{"formula": "Bi segregant at the Ti-terminated Mo(110)/TiN(111) coincidence interface", "case": "most stable site, one solute atom per 0.98 nm², matched at 14:13 surface cells, rotated by 0.8°, TiN strained by 0.2% and -2.7%", "xc": "r²SCAN", "remark": "an idealized interface, with no sites tried inside the TiN", "nearest Ti neighbour distance from the Bi solute [angstrom]": 2.77, "nearest Mo neighbour distance from the Bi solute [angstrom]": 2.83, "nearest N neighbour distance from the Bi solute [angstrom]": 3.65, "Bader charge of the bismuth solute [e]": -0.73, "Voronoi cell volume of the Bi solute [Å3]": 17.7}
{"formula": "isolated Mg adatom on single-layer MoSe2", "xc": "transition-state theory on PBEsol with r2SCAN+rVV10's prefactor", "remark": "the same calculation in r2SCAN+rVV10 missed its lab check on barriers; only a scale, as the barrier is under 3 kT", "Γ_hop per path in the easiest direction at 100 °C [s⁻¹]": 2.4e+11, "Γ_hop per path in the easiest direction at 250 °C [s⁻¹]": 5.4e+11, "Γ_hop per path in the easiest direction at 400 °C [s⁻¹]": 8.5e+11}
{"formula": "4-cation-layer (10-10) free-standing slab of La2O3 in the hexagonal P-3m1 phase", "case": "indexed on a 3.9 × 3.9 × 6.1 Å cell, 2×1 cell, with 5 H2O taken up on each face per 48 Å² cell", "xc": "r2SCAN+rVV10", "remark": "not checked against measurements", "effective coordination number (ECoN) of cation layer 1, counted from the surface (average of the two surfaces)": 7.2, "effective coordination number (ECoN) of cation layer 2, counted from the surface (average of the two surfaces)": 6.1}
{"formula": "silanol-terminated SiO2 (α-cristobalite, (101) face) with 4.9 single ≡Si–OH sites per nm²", "case": "O atom (in C3H9O4Si; bonded to O and Si; accepting an H bond from O) of the adsorbed product of the step O-SiHMe(OEt)* + O3 → O-SiMe(OEt)(OOOH)* (earlier: SiHMe(OEt)2 binds at O-H and loses OEt as EtOH), coverage 0.61 per nm²", "xc": "r2SCAN on r2SCAN+rVV10 geometries", "remark": "the product may have lower forms", "ground-state q_Bader(O) [e]": -0.88}
{"formula": "zircon-type ZrSiO4", "case": "V_Zr, net spin 2 μB at charge +2 and 1 μB at charge +1", "xc": "r²SCAN", "remark": "the spin is unsure", "offset ΔQ of the potential energy curve minima for charge states +2 and +1 [amu^½ Å]": 1.82, "max. atomic displacement, +2/+1 [angstrom]": 0.13}
{"formula": "an adlayer of atomic C on Ir(100)", "case": "1.19 nm² cell", "xc": "rev-vdW-DF2", "work function at a coverage of 0.8 per nm² [eV]": 5.83, "Bader net charge per adsorbed species (mean) at 0.8/nm² [e]": -0.57, "work function at a coverage of 3.4 per nm² [eV]": 5.90, "Bader net charge per adsorbed species (mean) at 3.4/nm² [e]": -0.58, "work function at a coverage of 5.0 per nm² [eV]": 5.82, "Bader net charge per adsorbed species (mean) at 5.0/nm² [e]": -0.58}
{"formula": "reaction chd* → cyclo[CH2CHCHCHCHCH]* + H* on Mo(110) precovered with 2.3 (EtCp) per nm²", "case": "1.75 nm² cell, chd: 1,3-cyclohexadiene", "xc": "rev-vdW-DF2", "C-H separation at the saddle point for the dissociating bond [angstrom]": 1.52, "magnitude of the imaginary frequency at the transition state in the rigid-slab approximation [cm-1]": 917, "total net Bader charge of the adsorbed species in the TS geometry [e]": -1.18, "E_ZPE(TS) − E_ZPE(IS) [eV]": -0.15}
{"formula": "R3m InGaZnO4 with Sb substituted for 4% of the Zn atoms (4.9×10²⁰ cm⁻³)", "case": "crystal with Ga and Zn in separate layers, periodic array of neutral dopants, at the undoped r2SCAN lattice, site symmetry m, no spin-orbit coupling", "xc": "TASK on r2SCAN geometries", "remark": "not checked against measurements", "calculated Sb s gap-level centroid, E − E_VBM [eV]": 1.35, "calculated lower edge of the Sb s gap level relative to the VBM [eV]": 1.28, "calculated Sb s gap-band top above the valence-band top [eV]": 1.37, "occupation fraction of the Sb s-derived gap state [%]": 100, "fraction of the Sb s level in the band gap residing on Sb [%]": 30}
{"formula": "wurtzite ZnO", "sg": "P63mc", "case": "Mo on Zn's site, charge +3, spin 1/2, about Cs symmetry, nucleus: Mo with 5 O at 1.79 to 2.16 Å, part of the defect and with the most spin", "xc": "DD-PBE0 on HSE06 geometries", "remark": "transition-metal guests' couplings missed their lab check; the orbital term is left out, and may be large", "⁹⁵Mo Fermi-contact hyperfine constant [MHz]": 92.9, "anisotropic ⁹⁵Mo hyperfine constant b (A∥ = a + 2b) [MHz]": 34.6}
{"formula": "a-GaZnO (Ga:Zn = 2:1)", "case": "O atom (bonded to 2 Ga and 1 Zn; 2.66 Å from the defect) at an O vacancy (charge 0; the missing O was bonded to 2 Ga and 1 Zn; nearest metals Ga at 1.4 Å, Ga at 1.7 Å, Zn at 2.1 Å, Ga at 3.5 Å and Ga at 3.8 Å)", "xc": "LAK on r2SCAN geometries", "remark": "such values missed their lab check; a learned potential made the glass", "¹⁷O quadrupolar coupling constant C_Q [MHz]": 5.53}
{"formula": "reaction 5 MoO2Br2(g) + 18 SiH3N(CH3)2(g) → Mo5Si3(s) + 18 CH3NCH2(g) + 5 SiBr2(g) + 10 SiO(g) + 36 H2(g)", "xc": "ωB97M-V with measured sublimation enthalpies and rev-vdW-DF2's formation energy of the solid", "remark": "this method missed its lab check", "reaction enthalpy ΔH at T = 298 K [eV]": 28.80}
{"formula": "amorphous In-Ga-Zn oxide (In:Ga:Zn = 3:2:1)", "case": "O atom (bonded to 2 In and 1 Ga at 1.83 to 2.14 Å), defect-free, quenched sample 6", "xc": "HSE06 on r2SCAN geometries", "remark": "such values missed their lab check; a learned potential made the glass", "¹⁷O quadrupolar coupling constant C_Q [MHz]": 5.06}
{"formula": "an O vacancy in amorphous In-Ga-Zn oxide (In:Ga:Zn = 4:2:3)", "xc": "HSE06", "remark": "a learned potential made the glass; not checked against measurements", "spread (σ) between samples of the long-range migration energy barrier from the most stable site, charge +2 [eV]": 0.17}
{"formula": "Al2SiO5 with an amorphous structure", "case": "reaction Si-O + H2 → Si-H + H-O of one molecule with one Si-O bond, at one 1.57 Å bond picked for a low transition state, with the attacked Si bonded to 4 O, and the leaving O to 1 Si and 1 Al at an angle of 121° to the bond", "xc": "r2SCAN+rVV10", "remark": "a learned potential made the glass; the attacked bond doesn't fully break", "ZPE(products) − ZPE(free reactant molecule) − ZPE(empty glass) [eV]": 0.25}
{"formula": "monoclinic ZrO2", "sg": "P21/c", "case": "Ga on Zr's site next to Ga on Zr's site, charge -1, spin 1/2, about C1 symmetry, nucleus: Ga with 4 O at 1.91 to 1.94 Å, part of the defect, 2.61 Å from the atom with the most spin", "xc": "r2SCAN on HSE06 geometries", "remark": "this charge is never the stable one; the isotropic part lacks core polarization; in a test radical the isotropic part was over 25% off the all-electron value", "isotropic hf interaction constant a of ⁶⁹Ga [MHz]": -46.4, "dipolar hyperfine coupling T(⁶⁹Ga) (A∥ = A_iso + 2T) [MHz]": -0.98}
{"formula": "F-terminated m-ZrO2(-111) (18.0 F nm⁻²)", "case": "reaction Zr* + 4 F* + 2 NH3(g) → Zr vacancy + ZrF2(NH2)2(g) + 2 HF(g) at a top Zr atom (originally bonded to 6 F; already out on the surface, 6.4 Å from its lattice site), in a rebuilt form of the surface, 1.33 nm² cell", "xc": "HSE06-D3(BJ)//r2SCAN+rVV10", "remark": "r2SCAN+rVV10 missed its lab check on which materials etch; the surface has many rebuilt forms, and lower ones may exist; the surface is metastable, as it has a lower form", "ΔE_rxn per atom removed (overall reaction) [eV]": 4.85}
{"formula": "c-In2O3", "case": "nearest-neighbor Zn_In–Ga_In pair, charge -1, on the In site with 6 O at 2.18 Å and the In site with 6 O at 2.13 to 2.23 Å", "xc": "r²SCAN", "remark": "such values missed their lab check", "initial-state O 1s BE shift vs. the perfect crystal (avg. of 2 atoms, 1.4 Å from defect center) [eV]": -0.74, "initial-state O 1s BE shift vs. pristine bulk (one atom, 2.6 Å from defect center) [eV]": -0.42, "initial-state O 1s BE shift vs. pristine bulk (one atom, 2.7 Å from defect center) [eV]": -0.56, "initial-state O 1s core-level binding-energy shift relative to the perfect crystal (single atom 2.8 Å from the defect center, lower value of the 2 inequivalent sites at that distance) [eV]": -0.59, "O 1s BE(defective) − BE(pristine), initial state only, single atom, higher-valued of 2 kinds of site at 2.8 Å from the defect centre [eV]": -0.42, "initial-state O 1s BE shift vs. pristine bulk (one atom, 3.1 Å from defect center) [eV]": -0.61}
{"formula": "amorphous In-Ga-Zn oxide (In:Ga:Zn = 1:1:4)", "case": "O atom (bonded to 1 In, 1 Ga and 2 Zn; 3.66 Å from the defect) at interstitial H (charge -1; as a hydroxyl; nearest metals Zn at 2.5 Å, Zn at 2.5 Å, Zn at 2.5 Å, Zn at 2.8 Å and Ga at 3.2 Å)", "xc": "HSE06 on r2SCAN geometries", "remark": "such values missed their lab check; a learned potential made the glass; it may ionize in a larger cell; metals trap two of the electrons, and in HSE06 such forms are almost never as stable as charge +1", "¹⁷O quadrupolar coupling constant C_Q [MHz]": 4.17}
{"formula": "InGaZnO4", "sg": "P2/m", "case": "F on O's site next to W on In's site, with its cations ordered, on the In site with 6 O neighbours at a mean 2.19 Å and the O site with 1 Ga + 3 In neighbours at a mean 2.15 Å, net spin 1 μB at charge +3 and 2 μB at charge +2", "xc": "HSE06", "remark": "the pair isn't bound at some charges; from an extrapolated curve; such barriers missed their lab check, and real ones can be far lower", "classical e⁻ capture barrier (CCD curve crossing, q_initial = +3) [eV]": 0.06, "non-radiative electron-capture barrier by Marcus theory, starting from charge state +3 [eV]": 0.05, "hole capture barrier from Marcus theory (initial charge state +2) [eV]": 0.48}
{"formula": "oxygen vacancy (V_O) close to the interface between amorphous La2O3 and amorphous HfO2", "case": "2.3 Å into the amorphous La2O3 from interface 1, at a site bonded to 4 La, Fermi level at the VBM of amorphous La2O3, against O2 molecules", "xc": "r²SCAN", "remark": "one site in one model; not checked against measurements", "E^f (q = -1) [eV]": 9.50}
{"formula": "near-interface N_O in an a-HfO2/a-In2O3 stack", "case": "0.6 Å into the amorphous In2O3 from interface 1", "xc": "TASK", "remark": "one site in one model; a metastable level in HSE06; the glass itself may hold the carrier; includes a wider rearrangement of the stack; a lower state of another sort isn't counted; the same calculation in HSE06 missed its lab check", "(+5/+4) charge transition level above the a-In2O3 VBM [eV]": 1.49}
{"formula": "excess Rh atom in non-crystalline CaMgSi2O6", "case": "charge +1, Fermi level at mid-gap, mean over cells' lowest sites", "xc": "DD-PBE0 on r2SCAN geometries", "remark": "not checked against measurements; a learned potential made the glass", "solution energy relative to a free Rh atom [eV]": -2.52}
{"formula": "Zn2SnO4", "sg": "P4122", "case": "Re on Zn's site, on the 4a site with 6 O neighbours at a mean 2.13 Å", "xc": "r2SCAN with HSE06 band edges", "remark": "an unsure finite-size correction", "ZPL of the conduction-band-to-defect transition (initial charge state +3) [eV]": 2.16, "lattice reorganization energy λ (e⁻ capture, initial q = +3) [eV]": 0.90, "mean energy of the phonons coupled to electron capture by a center of charge +3 [meV]": 71, "HR factor S, lower limit (e⁻ capture, charge state +3)": 12.7, "classical nonradiative multiphonon (NMP) barrier for electron capture in charge state +3 [eV]": 0.45, "free-to-bound emission linewidth at 300 K (electron capture in charge state +3) [eV]": 0.63}
{"formula": "Ta on the Al site at the Σ11 (113)[1-10] symmetric tilt grain boundary in L1_2 Al3Sc", "case": "substituting on the most open Al site, one solute atom per 1.11 nm²", "xc": "r²SCAN", "remark": "not checked against measurements", "segregation energy relative to a substitutional site in bulk Al3Sc (negative = favorable segregation) [eV]": -0.35}